First-principles data

Formula	Method	Remark	Result
Pd(111)/Al5C3N(0001) interface	r²SCAN+rVV10	this method failed a lab check: work of separation	ideal work of separation 2.17 J/m^2
MoP(0001)/RuS2(100) interface	r²SCAN+rVV10	this method failed a lab check: work of separation	ideal work of separation 3.30 J/m^2
Nb3Al2C(110)/Ru(0001) interface	r²SCAN+rVV10	-	ideal work of separation 4.41 J/m^2; shortest interatomic distance across the interface 2.35 angstrom; contact potential difference -1.15 eV
BaS3(100)/InP(111)B interface	r²SCAN+rVV10	-	ideal work of separation 1.38 J/m^2; shortest interatomic distance across the interface 2.12 angstrom; dipole potential step across the interface 0.879 eV
Os(0001)/W2C(101) stack	r²SCAN+rVV10	-	ideal work of separation 4.68 J/m^2; work of adhesion (lesser of the work of separation and twice the metal surface energy) 4.68 J/m^2; equilibrium contact angle 73.4 deg; interfacial separation 2.07 angstrom
Ba2ZnBi2(010)/TaON(100) interface	r²SCAN+rVV10	-	ideal work of separation 1.06 J/m^2; shortest interatomic distance across the interface 2.57 angstrom; dipole potential step across the interface -1.98 eV
MoO3(100)/RbSmS2(11-20) interface	r²SCAN+rVV10	-	ideal work of separation 0.469 J/m^2; shortest interatomic distance across the interface 2.42 angstrom; dipole potential step across the interface 1.56 eV
Sr2GeSe4(100)/Sb2Te3(0001) interface	r²SCAN+rVV10	-	ideal work of separation 0.297 J/m^2; shortest interatomic distance across the interface 3.25 angstrom; dipole potential step across the interface -0.361 eV
ZnSe(110)/YScO3(100) interface, lattice match 2	r²SCAN+rVV10	-	ideal work of separation 1.16 J/m^2; shortest interatomic distance across the interface 1.97 angstrom; dipole potential step across the interface 1.12 eV
P63/mmc Hf3Al3C5(0001) on P63mc CdS(10-10)	r²SCAN+rVV10	this method failed a lab check: work of separation	ideal work of separation 1.64 J/m^2
ZnSb(010)/OsAs2(001) interface	r²SCAN+rVV10	-	ideal work of separation 1.50 J/m^2; shortest interatomic distance across the interface 2.43 angstrom; dipole potential step across the interface -0.352 eV
HfS2(0001)/HgCdTe2(100) [zincblende (110)] interface	r²SCAN+rVV10	-	ideal work of separation 0.199 J/m^2; shortest interatomic distance across the interface 3.54 angstrom; dipole potential step across the interface 0.178 eV
P4/mmm TiAl(110) on Pm-3m LaAlO3(110)	r²SCAN+rVV10	this method failed a lab check: work of separation	ideal work of separation 1.58 J/m^2
Fm-3m TaN(100) on P21/m TaSe3(10-1)	r²SCAN+rVV10	-	ideal work of separation 0.927 J/m^2; shortest interatomic distance across the interface 2.62 angstrom; contact potential difference -2.19 eV
Pm-3m Ni3Ge(110) on P42/mnm MoO2(100), fit 2	r²SCAN+rVV10	-	ideal work of separation 2.00 J/m^2; shortest interatomic distance across the interface 1.85 angstrom; contact potential difference -1.89 eV
CaHBr(001)/Sb2Se3(100) interface	r²SCAN+rVV10	-	ideal work of separation 0.206 J/m^2; shortest interatomic distance across the interface 3.46 angstrom; dipole potential step across the interface 0.228 eV